formula, space group, system, theory, remark, result
dissociative electron capture by gaseous AlH(NCO) to give Al(NCO) + H⁻, -, -, CCSD(T)//ωB97X-D3(BJ), not checked against measurements, 0 K thermochemical limit for the reaction 0.83 eV
(111) surface of TiN with a full oxygen overlayer where the next nitrogen layer would lie and hydrogen on every third oxygen atom, -, "C atom (bonded to H and 2 C) of intact adsorbed hexafluoroacetylacetone (enol), at a coverage of 1.08/nm²", r2SCAN+rVV10, an idealized termination; a bond of the surface opens, interatomic distance between bonded C and H atoms 1.08 Å; min. C-C bond distance 1.34 Å; longest C-C bond distance 1.46 Å; perpendicular height above the outermost heavy atom of the adsorbate-free substrate 3.0 Å
the aqueous equilibrium C7H7N2⁺ ⇌ C7H6N2 + H⁺, -, "ligand, in any protonation state: benzimidazole", ωB97M-V/SMD//B3LYP-D4 with 12 explicit outer waters, the method's mean absolute error on like measurements is 1.1 log units, pKa value at 25 °C 5.1; ΔG° of reaction at 25 °C 29.3 kJ mol⁻¹
isolated neutral N–Cl atom pair, -, "lowest state found, impact parameter b = 0, vs. Ecm", scalar-relativistic Hartree-Fock, not checked against measurements, distance of closest approach r0 at E = 1 eV 1.349 Å; distance of closest approach r0 at E = 3 eV 1.262 Å; distance of closest approach r0 at E = 10 eV 1.110 Å; distance of closest approach r0 at E = 30 eV 0.944 Å; distance of closest approach r0 at E = 100 eV 0.741 Å; distance of closest approach r0 at E = 300 eV 0.522 Å
dissociative electron capture by gaseous GeOI to give GeO + I⁻, -, -, B2GP-PLYP-D3(BJ)//ωB97X-D3(BJ), not checked against measurements, 0 K thermochemical limit for the reaction -2.73 eV
amorphous In2O3, -, "In atom (bonded to 6 O; 2.78 Å from the defect) at interstitial H (charge -1; as a hydroxyl; nearest metals In at 2.7 Å, In at 2.7 Å, In at 2.8 Å, In at 3.0 Å and In at 3.1 Å)", r2SCAN, "not checked against measurements; a learned potential made the glass; it may ionize in a larger cell; metals trap two of the electrons, and in HSE06 such forms are almost never as stable as charge +1; without the cell's charged background, about 0.2 eV higher per unit of positive charge; with the core hole its sign may differ", In 1s BE shift (initial state only) vs. mean In BE of the defect-free film 0.32 eV; initial-state chemical shift of the In 1s XPS binding energy from the same atom's defect-free value 0.36 eV
aqueous cleavage of the Si-N bond of SiF2-NH in the ring SiF2NH(SiH2NH)2 (a cluster model of silicon nitride) by F⁻, -, "extra explicit waters: 3, etchant: 1 M, mechanism: associative", B3LYP-D4/C-PCM, this method missed its lab check; ωB97M-V's Si-N barriers are far below those from measured etch rates, ΔG(lower → upper point) at T = 25 °C using the barrier-determining pair from ωB97M-V 75.7 kJ mol⁻¹
Zn diffusion along the Σ9 (221)[1-10] STGB in fcc Cu, -, -, RPBE, the same calculation in r2SCAN missed its lab check, "Arrhenius activation energy for diffusion along [1-10], including any point-defect formation term 0.78 eV; Arrhenius activation energy for diffusion along [11-4], including any point-defect formation term 0.81 eV; activation energy difference relative to bulk diffusion, along the easiest direction -0.86 eV; Qgb − Qv + E_seg (minimum over directions, E_seg < 0 for segregation) -0.91 eV"
otherwise H-passivated 4H-SiC(0001) surface with bilayer-high steps, -, "reaction Br* + H* → HBr(g) (recombinative desorption) at an atom of a step's edge and the lower terrace's nearest (C-Br and Si-H), surface cell area 2.62 nm²", HSE06-D3(BJ)//r2SCAN+rVV10, "not checked against measurements; a state with two lone dangling bonds may have a lower, spin-polarized form", ΔE to the non-interacting products (reaction energy) 2.88 eV
Si at the coincidence interface of Rh(111) with Ta-terminated WC-type TaN(0001), -, "substituting on the most compressed Rh site, one solute atom per 1.00 nm², matched at 16:13 surface cells, rotated by 13.9°, TaN strained by 1.5% and 1.5%", r2SCAN, "not checked against measurements; an idealized interface, with no sites tried inside the TaN", impurity segregation energy with respect to the substitutional position in bulk Rh (negative = attractive) 0.03 eV
α-cristobalite SiO2(101) slab bearing 4.9 single silanols (≡Si-OH) per square nanometer of surface, -, "band of the bend of OH bonded to Si (mixed with the Si-O stretch of OH bonded to Si; 3 modes per cell) at the reacting site after the step O-H* + HfCl4 → O-HfCl3* + HCl, 1.6 nm² supercell", rev-vdW-DF2, "not checked against measurements; the product may have lower forms; less sure, as it couples to atoms that were held", out-of-plane IR intensity per cell 100 km/mol
"amorphous mixed oxide of indium, gallium and zinc in the atomic proportions 4:2:3", -, "In atom (bonded to 6 O; 2.75 Å from the defect) at interstitial H (charge +1; as a hydroxyl; nearest metals Zn at 2.2 Å, Zn at 2.6 Å, In at 2.6 Å, In at 2.7 Å and In at 2.8 Å)", HSE06 on r2SCAN geometries, "such values missed their lab check, which had only other elements; a learned potential made the glass", indium-115 quadrupolar coupling C_Q -195 MHz
"wz-AlN:Mg,Zr with 16.7% Mg and 16.7% Zr as percentages of all cation sites", -, "(0001)-oriented film at -3% biaxial strain, single Al32Mg8Zr8N48 special quasirandom structure, monodomain", PBEsol, not checked against measurements, stiffness coefficient C11 308 GPa; stiffness coefficient C12 155 GPa; stiffness coefficient C13 120 GPa; stiffness coefficient C33 284 GPa; stiffness coefficient C44 70 GPa
o-hafnium dioxide, #29, scandium on the hafnium site, HSE06, less sure for a partly filled d or f shell; the host's gap may be too narrow; not checked against measurements, (+1/-1) thermodynamic transition level above the valence band edge 1.00 eV; (+1/-1) thermodynamic transition level below the conduction band edge 5.08 eV
"amorphous mixed oxide of indium, gallium and zinc in the atomic proportions 1:1:2", -, "O atom (bonded to 1 Ga and 2 Zn; 3.40 Å from the defect) at an O vacancy (charge +2; the missing O was bonded to 2 In and 2 Zn; nearest metals Zn at 2.1 Å, In at 2.1 Å, In at 2.5 Å, Zn at 2.7 Å and Zn at 3.3 Å)", LAK on r2SCAN geometries, such values missed their lab check; a learned potential made the glass, ¹⁷O quadrupole coupling C_Q (eQV_zz/h) 4.36 MHz
Al–H bond scission of AlH* to Al* + H* over Ru(0001), -, -, r2SCAN+rVV10//rev-vdW-DF2, this method puts whole depositions too far uphill, ΔE_rxn (species adsorbed separately) -0.20 eV